## a-InGaZnO4 (cooling rate 3 K/ps), O atom (bonded to 1 Ga and 2 Zn; to 1 In, 1 Ga and 2 Zn without the defect; 3.43 Å from the defect) at an O vacancy (charge +2; the missing O was bonded to 1 In, 1 Ga and 1 Zn; nearest metals Zn at 2.3 Å, Zn at 2.8 Å, Ga at 3.0 Å, Ga at 3.0 Å and In at 3.2 Å)
r2SCAN meta-GGA results
remark: such values missed their lab check; a learned potential made the glass
quadrupole coupling C_Q of ¹⁷O: 4.74 MHz
field-gradient asymmetry η: 0.18